First-principles data

SrAgPaS4 (Imma); r²SCAN+rVV10; density of states effective mass for electrons 13 mₑ; conduction band effective density of states N_c at 300 K 1.2e+21 per cm³; CB1–CB2 separation 0.00 eV; m_h* 1.1 mₑ; valence-band density-of-states effective mass 1.3 mₑ; effective density of states in the valence band at 300 K 3.5e+19 per cm³
BaLa2Ti3O10 (Cmcm); r²SCAN; density of states effective mass for electrons 1.3 mₑ; conduction band effective density of states N_c at 300 K 3.6e+19 per cm³; CB1–CB2 separation 0.42 eV; m_h* 2.9 mₑ; valence-band density-of-states effective mass 6.9 mₑ; effective density of states in the valence band at 300 K 4.6e+20 per cm³
PbTeO4 (C2/c); r²SCAN; density of states effective mass for electrons 2.1 mₑ; conduction band effective density of states N_c at 300 K 7.6e+19 per cm³; CB1–CB2 separation 1.77 eV; m_h* 2.7 mₑ; valence-band density-of-states effective mass 5.3 mₑ; effective density of states in the valence band at 300 K 3.1e+20 per cm³
P2S5 (C2/c); r²SCAN+rVV10; density of states effective mass for electrons 4.5 mₑ; conduction band effective density of states N_c at 300 K 2.4e+20 per cm³; CB1–CB2 separation 0.03 eV; m_h* 1.9 mₑ; valence-band density-of-states effective mass 3.3 mₑ; effective density of states in the valence band at 300 K 1.5e+20 per cm³
CsCuHgF6 (Imma); r²SCAN; density of states effective mass for electrons 7.6 mₑ; conduction band effective density of states N_c at 300 K 5.3e+20 per cm³; separation between the lowest conduction band and the next one of the same spin 0.43 eV; m_h* 2.6 mₑ; valence-band density-of-states effective mass 4.1 mₑ; effective density of states in the valence band at 300 K 2.1e+20 per cm³
CsRbH2 (P4/mmm); r²SCAN+rVV10; density of states effective mass for electrons 0.80 mₑ; conduction band effective density of states N_c at 300 K 1.8e+19 per cm³; CB1–CB2 separation 0.65 eV; m_h* 0.81 mₑ; valence-band density-of-states effective mass 1.3 mₑ; effective density of states in the valence band at 300 K 3.6e+19 per cm³
Rb3Rh2Br9 (P63/mmc); r²SCAN+rVV10; density of states effective mass for electrons 2.6 mₑ; conduction band effective density of states N_c at 300 K 1.1e+20 per cm³; CB1–CB2 separation 0.00 eV; m_h* 6.6 mₑ; valence-band density-of-states effective mass 9.9 mₑ; effective density of states in the valence band at 300 K 7.9e+20 per cm³
LiCa2CoH6 (Fm-3m); r²SCAN; density of states effective mass for electrons 9.0 mₑ; conduction band effective density of states N_c at 300 K 6.8e+20 per cm³; separation between the lowest conduction band and the next one of the same spin 0.00 eV; m_h* 0.70 mₑ; valence-band density-of-states effective mass 1.1 mₑ; effective density of states in the valence band at 300 K 2.7e+19 per cm³